Simulation summary

- In3Ga [Cmmm]: PBEsol calculated electronic band gap 0.0 eV
- AgHTa₂O₆ [R3, rhombohedral]: PBE0@PBE calculated electronic band gap 5.0 eV
- Fe₃Au₃O₈ [R32, rhombohedral], -1% biaxial strain in the (0001) plane: PBEsol calculated electronic band gap 0.0 eV
- In₂S₃ [R3̄m, rhombohedral], +2% uniaxial strain along [1-100]: r²SCAN+rVV10 calculated electronic band gap 0.7 eV [expt.: unstrained In2S3 (β, I41/amd): band gap 2.1 eV (indirect)]
- HfZr₃O₈ [P4̄m2, tetragonal]: PBEsol calculated electronic band gap 4.1 eV
- InAlPSb [Pmm2, orthorhombic], +4.5% shear strain between [010] and [100]: WC (remark: doubtful: the gap is so narrow that the bands may be crossed or inverted) calculated electronic band gap 0.1 eV
- Y2GeSnO7 [Cm]: LAK calculated electronic band gap 4.0 eV
- Mg₂HfGeO₆ [R3, rhombohedral], +2.25% biaxial strain in the (0001) plane: PBE calculated electronic band gap 3.4 eV